{"formula": "Cr3Si-type triniobium aluminide", "case": "at 4.5 GPa", "xc": "HSE06", "average volume per atom [A^3/atom]": 16.8}